The reaction Cl* + SiH3* → SiH3Cl (ligand's removal by a reducing agent's fragment; following SiH3Cl → SiH3* + Cl*; the grafted Si is bonded to three Ru of the surface) on bare Ru(0001) (1.01 nm² cell) was studied in RPBE//r²SCAN+rVV10 (remark: not checked against measurements; a higher saddle may lie on the way; other bonds change too), where its effective energy barrier including the desorption step (largest climb from any state to any later state) equals 2.51 eV.
Within RPBE//rev-vdW-DF2, adsorbed ScBr on Al<sub>3</sub>Sc(111) (mixed Al/Sc termination, Al precoverage 13.8 nm⁻²) (1.16 nm² cell) (remark: the same calculation in rev-vdW-DF2 missed its lab check on clean surfaces) is found to have a formation energy w.r.t. Sc(s) + HBr(g) + H<sub>2</sub>(g) of -1.84 eV and an adsorption energy difference from the bare surface (positive if weaker) of 0.18 eV.
A Ga atom (bonded to 4 O at 1.82 to 1.94 Å) in low-density amorphous InGaZnO<sub>4</sub> (4.75 g/cm³) (defect-free, quenched sample 4) was studied in HSE06 on r²SCAN geometries (remark: such values missed their lab check; a learned potential made the glass; the sign means little, as η is near 1), where its ⁷¹Ga quadrupolar coupling constant C_Q equals -21.8 MHz.
Aluminum-site antimony (Sb<sub>Al</sub>) in corundum (alumina) (neutral, 1e20 defects/cm³, averaged over directions) was studied in HSE06 (partly with r²SCAN force constants) + T-matrix and Boltzmann transport (remark: the same calculation in r2SCAN missed its lab check; may not be converged in the phonon mesh), where its reduction in lattice thermal conductivity at 300 K equals 32 % and its additional thermal resistivity at 300 K equals 12 m K/kW.
The etch step *Ti + *OH + HCl(g) → *Ti-Cl + H2O(g) (HCl turning OH into H2O, with its Cl going to Ti; once the site has reacted with 1 HCl) on adsorbate-free, TiO<sub>2</sub>-terminated (001) slab of tetragonal SrTiO<sub>3</sub> (1.21 nm² cell) was studied in r²SCAN+rVV10, where its r‡(O-Ti), longer of two cleaved bonds equals 2.22 Å and its lower bound on the imaginary frequency of the transition state equals 225 1/cm.
Within B2GP-PLYP-D3(BJ)//ωB97X-D3(BJ), the gas-phase dissociative ionization e⁻ + HfOCl → HfO⁺ + Cl + 2 e⁻ (remark: not checked against measurements) is found to have a thermochemical threshold at 0 K of 12.04 eV.
Within r²SCAN-D4//ωB97X-D3(BJ), the gas-phase dissociative ionization e⁻ + BCl(OiPr) → B(OiPr) + Cl⁺ + 2 e⁻ (remark: not checked against measurements) is found to have a thermochemical threshold at 0 K of 16.57 eV.
Within B3LYP-D4/C-PCM with 12 explicit outer waters, aqueous [SnF4]²⁻ (seesaw, singlet) is found to have an av. Sn–F bond distance of 2.210 Å, a number of H-bonds donated to outer-shell waters of 0.00 and a number of solute–outer water hydrogen bonds with the solute as acceptor of 7.
An O atom (bonded to 1 In and 3 Zn; 2.67 Å from the defect) at an O vacancy holding one H (charge +1; as H on metal; the missing O was bonded to 2 In and 2 Zn; nearest metals Zn at 1.8 Å, Zn at 2.3 Å, In at 2.5 Å, In at 2.6 Å and Zn at 2.8 Å) in In-Zn-O in the amorphous phase (In:Zn at. ratio 1:3) was studied in r2SCAN (remark: not checked against measurements; a learned potential made the glass; without the cell's charged background, about 0.2 eV higher per unit of positive charge; with the core hole its sign may differ), where its O 1s BE shift (initial state only) vs. mean O BE of the defect-free film equals 0.17 eV and its initial-state contribution to the O 1s binding energy shift, referenced to the same atom with no defect present equals 0.04 eV.
The reaction C5H7O2* + H2O → Hacac + OH* at a full inhibitor layer of acetylacetone (enol) (bound by Hacac → C5H7O2* + ½ H2; 2.7 per nm²) on bare W(110) (1.48 nm² cell) was studied in optB88-vdW//r²SCAN+rVV10 (remark: r2SCAN+rVV10 missed its lab check on layers' densities and losses), where its energy barrier with respect to the adsorbed state equals 0.51 eV, its E<sub>TS</sub> relative to the separated reactants equals 0.24 eV, its adsorbed-product state energy with respect to the isolated reactants equals 0.13 eV, its net reaction energy with reactants and products at infinite separation equals 2.11 eV, its overall reaction energy, separated reactants to separated products (annealed surface) equals 1.62 eV and its reaction energy for desorption of the gaseous product equals 1.98 eV.
Within r²SCAN + Landauer transport, O_i at the 52.2° Σ75 (3 -4 0)/(2 -11 10) asymmetric GB in RuAl (CsCl type) (site ranked 3 of 127 from the most stable by a learned potential, 0.75 solute atoms per nm²) (remark: this method missed its lab check on pure metals' clean boundaries) is found to have a solute-induced increase in specific grain boundary resistance of 0.114 fΩ m², a specific resistance (resistance × area) of 1.45 fΩ m², an average reflection probability R for electrons incident from the (3 -4 0) grain of 66.4 %, an average reflection probability R for electrons incident from the (2 -11 10) grain of 66.5 % and an area-normalized Landauer conductance of 0.4568 ×10¹⁵ S/m².
Within r²SCAN+rVV10//rev-vdW-DF2, loss of one O atom from adsorbed CH<sub>3</sub>O to the surface, forming CH<sub>3</sub>* and O*, on Si-terminated MoSi<sub>2</sub>(112) in the tetragonal phase (remark: not checked against measurements) is found to have a ΔE<sub>rxn</sub> (species adsorbed separately) of -1.01 eV.
Within PBEsol at r²SCAN's lattice, the phosphorus–boron complex (P<sub>Si</sub>–B<sub>Si</sub>) in α-quartz silica (charge +1, C1 symmetry, local vibrational mode: the highest of 2, in a phonon gap) (remark: its lab check passed, but had no case like this) is found to have a harmonic vibrational frequency of 1013 1/cm.
an isolated pair of neutral Al and Pt atoms (lowest electronic state found, spin-unrestricted) was studied in scalar-relativistic r²SCAN, where its N<sub>α</sub> − N<sub>β</sub> at R = 2 Å equals 1.
Within r²SCAN+rVV10, Y-doped rocksalt Ga<sub>0.75</sub>Sc<sub>0.25</sub>N with 8.33% of the cation sites substituted (stress-free, one quasi-random Ga32Sc12Y4N48 cell) (remark: this method missed its lab check) is found to have an energy difference from the wurtzite phase, E − E<sub>wurtzite</sub> of 391.1 meV per formula unit.
SiH<sub>3</sub>SiH<sub>2</sub>* on Cl-precovered Rh(111), 4.0 Cl nm⁻² (1.01 nm² cell) was studied in rev-vdW-DF2 (remark: this method missed its lab check on clean surfaces; a bond is so stretched that an adsorbate may be little more than its pieces; an adsorbed state may be short-lived), where its E<sub>f</sub> (vs. SiH<sub>4</sub>(g), H<sub>2</sub>(g)) equals -3.43 eV.
Within HISS, the self-trapped-hole peroxide state (q = +2) in amorphous In<sub>2</sub>O<sub>3</sub> (on atoms within a few Å of an O site at the top of the valence band, originally bonded to In at 2.06 Å, In at 2.10 Å, In at 2.12 Å) (remark: a learned potential made the glass; not checked against measurements, and a related check on crystals missed; one site in one model; includes a lasting rearrangement of the glass) is found to have a charge-state transition level (+2/0) under the CBM of 1.50 eV and a charge-state transition level (+2/0) referenced to the VBM of 1.33 eV.
the reaction cyclo[CH2CHCHCHCHCH]* → C6H6* + H* on Si-terminated Mo5Si3(110) was studied in harmonic transition-state theory on RPBE//rev-vdW-DF2, where its 200 °C forward rate constant, log10(k/s⁻¹) equals 6.1, its 300 °C forward rate constant, log10(k/s⁻¹) equals 7.4, its 400 °C forward rate constant, log10(k/s⁻¹) equals 8.3 and its log10 of the reverse reaction rate per site in s⁻¹ at unit coverages and 300 °C equals 5.5.
tetragonal (P42/nmc) Hf0.5Zr0.5O2 (clamped to the polar phase's (101) plane at +1% biaxial strain, in its own lowest orientation, one quasi-random Hf16Zr16O64 cell) was studied in r²SCAN+rVV10, where its V/N<sub>cation</sub> equals 33.52 Å^3 and its (σ<sub>xx</sub> + σ<sub>yy</sub>)/2 with z along the plane normal, tensile positive equals 2.0 GPa.
Within ωB97M(2)//PBE0-D3(BJ), the gas-phase reaction [Lu(NH2)3]2 → 2 Lu(NH2)3 (remark: not checked against measurements) is found to have a heat of dissociation at 298 K of 297.1 kJ/mol.
a regular Si-Si bond with added 2 F near the interface of Si4O5N2 on Si(001) (1.0 Å into the Si from interface 1) was studied in HSE06 (remark: one site in one model; not checked against measurements), where its binding energy (positive if bound) relative to 2 separate atoms of interstitial F 5.3 Å into the Si (Fermi level at the VBM of Si) equals 2.32 eV, its binding energy (positive if bound) relative to 2 separate atoms of interstitial F 5.3 Å into the Si (Fermi level at mid-gap of Si) equals 3.44 eV and its binding energy (positive if bound) relative to 2 separate atoms of interstitial F 5.3 Å into the Si (Fermi level at the CBM of Si) equals 3.73 eV.
tetragonal (P42/nmc) Hf<sub>0.5</sub>Zr<sub>0.5</sub>O<sub>2</sub> with uncompensated O vacancies on 1.56% of the O sites (clamped to the polar phase's (111) plane at -2% biaxial strain, in its own lowest orientation, one quasi-random Hf16Zr16O63 cell) was studied in LDA (remark: not checked against measurements; the tetragonal cell is distorted, and is tetragonal only on average), where its average high-frequency dielectric constant ε<sub>∞</sub> equals 5.46.
acidic Si-O hydrolysis of Si(OH)<sub>3</sub>-OSn(OH)<sub>3</sub> (Sn silicate cluster) with H<sub>3</sub>O⁺(aq) (3 further explicit waters, etchant at 1 mol/L, associative path) was studied in LC-ωPBE-D3(BJ)/SMD//B3LYP-D4 (remark: this method missed its lab check; the metal has fewer neighbors than in many solids, so may react far more easily than its film; the metal may hold too few waters; forms with a further bridge, which can be much lower, were left out), where its Gibbs free energy barrier at 25 °C (largest rise from the reactants or any preceding minimum) equals 60.4 kJ/mol and its base-10 logarithm of the per-bond Eyring rate in s⁻¹ at 25 °C and an etchant concentration of 1 mol L⁻¹ equals 2.2.
The reaction Ti(OCH3)* + CH3OH(g) → Ti(OCH3)2* + H* (on O) at a top Ti atom (originally bonded to 5 O) on bare anatase TiO2(101) (1.55 nm² cell) was studied in rev-vdW-DF2//r²SCAN+rVV10 (remark: not checked against measurements), where its reaction energy of the ligand's uptake equals -1.17 eV.
Within HSE06, interstitial H near the interface of SiO2 on Si0.75Ge0.25(110) strained to Si (0.6 Å into the Si0.75Ge0.25 from interface 2, bonded to 1 O at charge +1, bonded to 1 Si at charge -1, Fermi level at the VBM of Si0.75Ge0.25, against H2 molecules) (remark: one site in one model; its depth differs with its charge; not checked against measurements) is found to have a ΔE<sub>f</sub>, charge state +1 of 0.61 eV.
Within rev-vdW-DF2, Ag_Si in NiSi<sub>2</sub>(111) (Si-terminated, top-plane site) (remark: this method missed its lab check on pure metals) is found to have a substitutional energy of Ag at the Si site (μ_Ag and μ_Si from the pure solids) of 0.66 eV and an energy of the impurity at this site relative to the same kind of site 4.6 Å deep (negative means more stable here) of 0.12 eV.
Within scalar-relativistic ωB97M-V, a pair of neutral Zn and Ru atoms in vacuum (lowest electronic state found, head-on collision, by centre-of-mass energy) (remark: not checked against measurements) is found to have a classical turning point at 1 eV of 1.952 Å, a classical turning point at 3 eV of 1.803 Å, a classical turning point at 10 eV of 1.579 Å, a classical turning point at 30 eV of 1.334 Å, a classical turning point at 100 eV of 1.064 Å and a classical turning point at 300 eV of 0.830 Å.
Within PBEsol, polar orthorhombic (Pca21) HfO2 with Sc on 3.12% of the cation sites and H on 1.56% of the anion sites (stress-free, one quasi-random Hf31ScO63H cell) (remark: not checked against measurements) is found to have a unit-cell edge length a of 5.223 Å, a b lattice parameter of 5.016 Å and a c-axis lattice parameter of 5.043 Å.
The reaction GaCl(g) → GaCl* (adsorption of a growth species) on clean Si(001)-2×1 terminated by a monolayer of Ge (2.36 nm² cell) was studied in r²SCAN+rVV10 (remark: not checked against measurements), where its adsorption energy E(surface + adsorbate) − E(surface) − E(free adsorbate) equals -1.51 eV.
Within rev-vdW-DF2, the reaction Mo(NH)F* → MoF* + NH* on Mo/N-terminated β-Mo2N(001) (remark: the barrier may be far too high, as the path may not begin at the reactant's lowest pose) is found to have a length of the breaking Mo-N bond in the transition state of 2.77 Å, an imaginary frequency of the transition state (magnitude, rigid slab) of 300 1/cm, a q<sub>Bader</sub>(ads) at the TS of -0.74 e and a ΔZPE‡ (forward) of -0.04 eV.
Within r²SCAN-D4//ωB97X-D3(BJ), the AlF<sub>2</sub> + H channel of gas-phase AlHF<sub>2</sub> dissociation (remark: not checked against measurements) is found to have a 0 K bond dissociation energy of 3.46 eV.
the formation of [Al(C<sub>2</sub>H<sub>4</sub>NO<sub>2</sub>)<sub>2</sub>(H<sub>2</sub>O)<sub>2</sub>]⁺ from [Al(C<sub>2</sub>H<sub>5</sub>NO<sub>2</sub>)(OH)(H<sub>2</sub>O)<sub>4</sub>]²⁺ and C<sub>2</sub>H<sub>4</sub>NO<sub>2</sub>⁻ with release of 3 H<sub>2</sub>O in aqueous solution (ligand, in any protonation state: glycinate) was studied in r²SCAN-D4/SMD//B3LYP-D4 with no outer waters (remark: the same calculation in ωB97M-V/SMD missed its lab check; the method's mean absolute error on like measurements is 8.8 log units), where its log₁₀ K<sub>bind</sub> (25 °C) equals 15.7.